DFT results

Compound	Space group	Functional	Density of states within about 0.4 eV of the Fermi level [states/eV per atom]
Ga₅AlN₃As₃	P3m1	r²SCAN-L	0.068